Calculated properties

* ScFe4P2 in P4_2/mnm: r2SCAN N(E) within ~0.4 eV of EF 0.727 states/eV per atom, spin polarisation in the vicinity of the Fermi level -16.90 %, highest spin moment of any atom 1.912 μ_B
* Pd4Cu3Sn2 in C2/m: r2SCAN+rVV10 N(E) within ~0.4 eV of EF 0.300 states/eV per atom
* Ba2MnO3 in C2/c: rigid-ion Morse (force field) (remark: not the ground state) B0 60 GPa
* In2Ga3P2Sb3 in Cm, Cd_{In} center (next to 2 P and 2 Sb), 1 in 6: HSE06 calculated largest spacing between adjacent energy levels near the Fermi level 0.498 eV, calculated E_LUMO − E_HOMO 0.000 eV
* V2Au3 in P4/nmm, (110) surface, 9.3 Å film: PBEsol (remark: not the ground state) average nearest-neighbor distance 2.602 angstrom, slab thickness between the outermost nuclei 7.256 angstrom, minimum distance between any two atoms 2.329 angstrom
* La5Ag4Cu in P4/mmm: r2SCAN cell volume per atom 27.0 Å^3/atom
* NaCuMnSe2 in Cm, Zn substituting for Cu, 1 in 6: HSE06 calculated largest spacing between adjacent energy levels near the Fermi level 1.649 eV, calculated E_LUMO − E_HOMO 0.000 eV
* CdHgZn2Te4 in Amm2, In_{Hg} center, 1 in 4: HSE06 calculated largest spacing between adjacent energy levels near the Fermi level 0.977 eV, calculated E_LUMO − E_HOMO 0.000 eV
* Al6PAs4Sb in Pm, Te substituting for Sb, 1 in 4: MACE-MPA-0 (machine-learned potential) substitution energy -0.56 eV
* Ga6Se5S in Cm: SevenNet-l3i5+D3(BJ) (machine-learned potential) B0 34 GPa
* Nb2W2Ge3Si5 in Pmm2, Sb substituting for Ge (site 2 of 3), 1 in 6: PBEsol substitution energy 0.97 eV
* Cs2PdH4 in I4/mmm: HISS cell volume per atom 24.8 Å^3/atom
* anti-K2NiF4-type Ca4Bi2O, S_{O} center, 1 in 5: SevenNet-0 (machine-learned potential) substitution energy 2.16 eV
* BaCo6As4 in I4/mmm: PBEsol cell volume per atom 15.2 Å^3/atom
* HfZr2SSe3Te2 in Cm: r2SCAN+D3(BJ) mean nearest-neighbour (NN) distance of hafnium for a coordination number of 6 2.648 angstrom, mean nearest-neighbour (NN) distance of zirconium for a coordination number of 6 2.773 angstrom
* Zr5NbFe3Zn3 in Cmm2: r2SCAN mass per unit volume 7.374 g/cm³, average nearest-neighbor distance 2.741 angstrom, cell parameter a 4.599 angstrom, unit cell dimension b 13.80 angstrom, c 6.479 angstrom, mean nearest-neighbour (NN) distance of niobium for a coordination number of 12 2.904 angstrom
* TiAs2-type HfSb2, (010) surface, 3.7 Å film: HSE06 work function φ 3.98 eV
* La2AsSe in I4_1/amd: r2SCAN cell parameter a 6.147 angstrom, c 12.33 angstrom
* Cu2ZnSnS4 in P-42c, In substituting for Sn, 1 in 4: HSE06 (remark: doubtful: it includes the strain energy of another functional's geometry) substitution energy 0.21 eV
* ScPd7Ge2, (100) slab, about 8 Å thick (on the ordered crystal's own axes), with Pt for the outermost Pd: PBEsol N(E) within ~0.2 eV of EF 0.398 states/eV per atom
* L12 Pt3Ag in Pm-3m, (311) surface, 5.9 Å film: PBEsol N(E) within ~0.2 eV of EF 1.185 states/eV per atom
* WRu3CoSi5 in P4mm: HSE06 N(E) within ~0.2 eV of EF 0.383 states/eV per atom
* SrPt2CuGa in I-4m2, Pd_{Cu} center, 1 in 5: SevenNet-0 (machine-learned potential) substitution energy -0.26 eV
* TiAgZn6 in P4/mmm, Zr substituting for Ti, 1 in 4: PET-MAD-S 1.6 (machine-learned potential) substitution energy -0.28 eV